Calculated properties

Ir₆SrSiSb₃ (P-6m2, no. 187) by DFT (r2SCAN) -> spectral reflectance R(λ) at 450 nm 52 %, spectral reflectance R(λ) at 550 nm 49 %, spectral reflectance R(λ) at 633 nm 49 %, spectral reflectance R(λ) at 650 nm 49 %
IrMgNa₂O₄ (P2/m, no. 10) by DFT (r2SCAN) -> spectral reflectance R(λ) at 450 nm 13 %, spectral reflectance R(λ) at 550 nm 17 %, spectral reflectance R(λ) at 633 nm 14 %, spectral reflectance R(λ) at 650 nm 14 %
YIrP (P213) by DFT (r2SCAN) -> spectral reflectance R(λ) at 450 nm 52 %, spectral reflectance R(λ) at 550 nm 49 %, spectral reflectance R(λ) at 633 nm 49 %, spectral reflectance R(λ) at 650 nm 49 %
Pt₂HfMg (Fm-3m, no. 225) by DFT (r2SCAN) -> spectral reflectance R(λ) at 450 nm 28 %, spectral reflectance R(λ) at 550 nm 49 %, spectral reflectance R(λ) at 633 nm 75 %, spectral reflectance R(λ) at 650 nm 77 %
RhRuLaAs₂ (I-4m2, no. 119) by DFT (r2SCAN) -> spectral reflectance R(λ) at 450 nm 44 %, spectral reflectance R(λ) at 550 nm 47 %, spectral reflectance R(λ) at 633 nm 51 %, spectral reflectance R(λ) at 650 nm 51 %
GaPt₂SrSi (P4/nmm, no. 129) by DFT (r2SCAN) -> spectral reflectance R(λ) at 450 nm 58 %, spectral reflectance R(λ) at 550 nm 59 %, spectral reflectance R(λ) at 633 nm 64 %, spectral reflectance R(λ) at 650 nm 65 %
BiY₂O₂ (I4/mmm, no. 139) by DFT (r2SCAN) -> spectral reflectance R(λ) at 450 nm 16 %, spectral reflectance R(λ) at 550 nm 40 %, spectral reflectance R(λ) at 633 nm 65 %, spectral reflectance R(λ) at 650 nm 66 %
Ba2MgGa4Al3 (P-4m2) by DFT (r2SCAN) -> spectral reflectance R(λ) at 450 nm 59 %, spectral reflectance R(λ) at 550 nm 58 %, spectral reflectance R(λ) at 633 nm 55 %, spectral reflectance R(λ) at 650 nm 54 %
AlZnAg (Imm2, no. 44) by DFT (r2SCAN) -> spectral reflectance R(λ) at 450 nm 71 %, spectral reflectance R(λ) at 550 nm 76 %, spectral reflectance R(λ) at 633 nm 77 %, spectral reflectance R(λ) at 650 nm 77 %
Ga₄ZnAg₃Ca₂ (P-4m2, no. 115) by DFT (r2SCAN) -> spectral reflectance R(λ) at 450 nm 55 %, spectral reflectance R(λ) at 550 nm 71 %, spectral reflectance R(λ) at 633 nm 71 %, spectral reflectance R(λ) at 650 nm 73 %
Ga₅Pd₄Y₂ (Fmmm, no. 69) by DFT (r2SCAN) -> spectral reflectance R(λ) at 450 nm 47 %, spectral reflectance R(λ) at 550 nm 54 %, spectral reflectance R(λ) at 633 nm 58 %, spectral reflectance R(λ) at 650 nm 59 %
Bi₂Cu₂Sr (P2₁/m, no. 11) by r2SCAN+rVV10 -> spectral reflectance R(λ) at 450 nm 48 %, spectral reflectance R(λ) at 550 nm 45 %, spectral reflectance R(λ) at 633 nm 44 %, spectral reflectance R(λ) at 650 nm 43 %
Ta3InB2 (P63/mmc) by DFT (r2SCAN) -> spectral reflectance R(λ) at 450 nm 45 %, spectral reflectance R(λ) at 550 nm 47 %, spectral reflectance R(λ) at 633 nm 52 %, spectral reflectance R(λ) at 650 nm 53 %
ZnCo₃Ti₄ (Pmmm, no. 47) by DFT (r2SCAN) -> spectral reflectance R(λ) at 450 nm 52 %, spectral reflectance R(λ) at 550 nm 49 %, spectral reflectance R(λ) at 633 nm 47 %, spectral reflectance R(λ) at 650 nm 47 %
PdNbSi (Pnma, no. 62) by DFT (r2SCAN) -> spectral reflectance R(λ) at 450 nm 50 %, spectral reflectance R(λ) at 550 nm 53 %, spectral reflectance R(λ) at 633 nm 52 %, spectral reflectance R(λ) at 650 nm 53 %
Cu₂TiHfGe₄ (P4mm, no. 99) by DFT (r2SCAN) -> spectral reflectance R(λ) at 450 nm 51 %, spectral reflectance R(λ) at 550 nm 56 %, spectral reflectance R(λ) at 633 nm 54 %, spectral reflectance R(λ) at 650 nm 54 %
TaZr₂Hf₃N₆ (C2/m, no. 12) by DFT (r2SCAN) -> spectral reflectance R(λ) at 450 nm 79 %, spectral reflectance R(λ) at 550 nm 87 %, spectral reflectance R(λ) at 633 nm 90 %, spectral reflectance R(λ) at 650 nm 91 %
GaYCa (Cmcm, no. 63) by DFT (r2SCAN) -> spectral reflectance R(λ) at 450 nm 45 %, spectral reflectance R(λ) at 550 nm 50 %, spectral reflectance R(λ) at 633 nm 46 %, spectral reflectance R(λ) at 650 nm 46 %
CuPtSrAs₂ (P4/nmm, no. 129) by DFT (r2SCAN) -> spectral reflectance R(λ) at 450 nm 29 %, spectral reflectance R(λ) at 550 nm 32 %, spectral reflectance R(λ) at 633 nm 49 %, spectral reflectance R(λ) at 650 nm 52 %
Ga₃Pd₄MgY₂ (P-4m2, no. 115) by DFT (r2SCAN) -> spectral reflectance R(λ) at 450 nm 36 %, spectral reflectance R(λ) at 550 nm 58 %, spectral reflectance R(λ) at 633 nm 67 %, spectral reflectance R(λ) at 650 nm 68 %
Ir₆Hf₅Mg (Immm, no. 71) by DFT (r2SCAN) -> spectral reflectance R(λ) at 450 nm 44 %, spectral reflectance R(λ) at 550 nm 45 %, spectral reflectance R(λ) at 633 nm 54 %, spectral reflectance R(λ) at 650 nm 56 %
SrCaPd (Pnma) by DFT (r2SCAN) -> spectral reflectance R(λ) at 450 nm 36 %, spectral reflectance R(λ) at 550 nm 49 %, spectral reflectance R(λ) at 633 nm 60 %, spectral reflectance R(λ) at 650 nm 61 %
Zn₃AgCuLa (P-6m2, no. 187) by DFT (r2SCAN) -> spectral reflectance R(λ) at 450 nm 59 %, spectral reflectance R(λ) at 550 nm 62 %, spectral reflectance R(λ) at 633 nm 58 %, spectral reflectance R(λ) at 650 nm 60 %
In₈AuSr₂ (P4/mmm, no. 123) by DFT (r2SCAN) -> spectral reflectance R(λ) at 450 nm 73 %, spectral reflectance R(λ) at 550 nm 75 %, spectral reflectance R(λ) at 633 nm 77 %, spectral reflectance R(λ) at 650 nm 78 %
Pt₂SrGe₂ (P4/nmm, no. 129) by DFT (r2SCAN) -> spectral reflectance R(λ) at 450 nm 46 %, spectral reflectance R(λ) at 550 nm 60 %, spectral reflectance R(λ) at 633 nm 68 %, spectral reflectance R(λ) at 650 nm 69 %
SnPt₅Ge (P4/mmm, no. 123) by DFT (r2SCAN) -> spectral reflectance R(λ) at 450 nm 60 %, spectral reflectance R(λ) at 550 nm 59 %, spectral reflectance R(λ) at 633 nm 62 %, spectral reflectance R(λ) at 650 nm 63 %
Ni₂Ac₂Br (R-3m, no. 166) by r2SCAN+rVV10 -> spectral reflectance R(λ) at 450 nm 40 %, spectral reflectance R(λ) at 550 nm 44 %, spectral reflectance R(λ) at 633 nm 45 %, spectral reflectance R(λ) at 650 nm 46 %
MnCrP (P-62m, no. 189) by DFT (r2SCAN) -> spectral reflectance R(λ) at 450 nm 42 %, spectral reflectance R(λ) at 550 nm 45 %, spectral reflectance R(λ) at 633 nm 51 %, spectral reflectance R(λ) at 650 nm 50 %
Sc₆GeSi₂S₃ (C2/m, no. 12) by DFT (r2SCAN) -> spectral reflectance R(λ) at 450 nm 38 %, spectral reflectance R(λ) at 550 nm 44 %, spectral reflectance R(λ) at 633 nm 44 %, spectral reflectance R(λ) at 650 nm 44 %
Ce2EuS2F4 (I4/mmm) by DFT (r2SCAN) -> spectral reflectance R(λ) at 450 nm 18 %, spectral reflectance R(λ) at 550 nm 15 %, spectral reflectance R(λ) at 633 nm 13 %, spectral reflectance R(λ) at 650 nm 13 %
PtIr₂Ni (I-4m2, no. 119) by DFT (r2SCAN) -> spectral reflectance R(λ) at 450 nm 74 %, spectral reflectance R(λ) at 550 nm 75 %, spectral reflectance R(λ) at 633 nm 75 %, spectral reflectance R(λ) at 650 nm 75 %
Rh₄LaBa (F-43m, no. 216) by DFT (r2SCAN) -> spectral reflectance R(λ) at 450 nm 47 %, spectral reflectance R(λ) at 550 nm 52 %, spectral reflectance R(λ) at 633 nm 66 %, spectral reflectance R(λ) at 650 nm 68 %